Simulation summary

binary-encounter-Bethe (BEB) theory on G0W0 levels//ωB97X-D3(BJ) predicts that gaseous OsS3 (name: osmium trisulfide) (remark: not checked against measurements) has a k$_{iz}$ (Maxwellian, T$_e$ = 2 eV) of 6.7e-16 m³/s, a k$_{iz}$ (Maxwellian, T$_e$ = 3 eV) of 5.1e-15 m³/s, a k$_{iz}$ (Maxwellian, T$_e$ = 5 eV) of 3e-14 m³/s and a k$_{iz}$ (Maxwellian, T$_e$ = 10 eV) of 1.4e-13 m³/s.

G0W0@ωB97X-D3(BJ)//ωB97X-D3(BJ) gives gaseous MoCl2(PMe3) (name: dichloro(trimethylphosphine)molybdenum) (remark: not checked against measurements) a vertical ionization energy from occupied level 13 (counted from the HOMO, degenerate levels as one) of 12.9 eV, a vertical ionization energy from occupied level 14 (counted from the HOMO, degenerate levels as one) of 14.6 eV, a vertical ionization energy from occupied level 15 (counted from the HOMO, degenerate levels as one) of 15.1 eV, a vertical ionization energy from occupied level 16 (counted from the HOMO, degenerate levels as one) of 15.8 eV, a vertical ionization energy from occupied level 17 (counted from the HOMO, degenerate levels as one) of 16.2 eV and a vertical ionization energy from occupied level 18 (counted from the HOMO, degenerate levels as one) of 18.8 eV.